Simulation summary

| crystal | space group | system | functional | density [g/cm³] | cohesive energy [eV atom⁻¹] | electronic DOS g(EF) [per eV per atom] |
|---|---|---|---|---|---|---|
| HfCu2 | I4/mmm | no spin | r²SCAN | 11.40 | 4.84 | 0.468 |